DFT-PBEsol predicts that a superlattice built from repeated rutile TiO<sub>2</sub>/HfO<sub>2</sub> (101) bilayers (2 and 1 cation planes in turn, stress-free, space group P21/c, the ideal rutile cell's axes, single domain at 0 K and fixed strain) (remark: the same calculation in r2SCAN+rVV10 missed its lab check; the rutile cell can't hold a distortion that may lower it; undoped rutile TiO2 comes out much too soft) has an out-of-plane dielectric constant between fields of ±1 MV/cm of 91.5, an induced polarization perpendicular to the layers at E = 1 MV/cm of 8.02 μC cm⁻² and an energy storage density (ESD) for a cross-plane field of 1 MV/cm of 4.02 J/cm³.
DFT (LDA) gives an anatase cell of 8 TiO<sub>2</sub> units with 4 Ga and 4 Sb occupying Ti positions (lowest arrangement found, stress-free, space group P2/c, the ideal anatase cell's axes a ≤ b, single domain at 0 K and fixed strain) (remark: the same calculation in r2SCAN+rVV10 missed its lab check) a b-axis relative permittivity between −1 and +1 MV/cm of 11.3, a ΔP<sub>b</sub> from 0 to 1 MV/cm (E ∥ b) of 0.92 μC cm⁻² and a charged energy density for a b-axis field of 1 MV/cm of 0.46 J/cm³.